{"formula": "cubic MgAl₂", "sg": "#227", "case": "-0.75% biaxial strain parallel to (001)", "xc": "SCAN", "density of states within about 0.2 eV of the Fermi energy [states/eV per atom]": 0.328, "strain energy Es [meV atom⁻¹]": 0.595, "average in-plane stress (σxx + σyy)/2 (tensile > 0) [GPa]": -0.762}
{"formula": "cubic YHfFe₄", "sg": "#216", "case": "in the unit cell of ScHfFe₄", "xc": "PBEsol", "density of states within about 0.2 eV of the Fermi energy [states/eV per atom]": 0.861, "spin polarisation in the vicinity of the Fermi level [%]": 13.97, "largest local spin magnetic moment μ_spin [μ_B]": 1.586}
{"formula": "monoclinic Si₂CGe", "sg": "#8", "case": "-1% biaxial strain parallel to (010)", "xc": "PBEsol", "remark": "doubtful: the k-mesh, or the interpolation on it, may be too coarse", "density of states within about 0.2 eV of the Fermi energy [states/eV per atom]": 0.163}
{"formula": "TiNbCu4Al2", "sg": "P4/mmm", "xc": "revTPSS", "density of states within about 0.2 eV of the Fermi energy [states/eV per atom]": 0.494}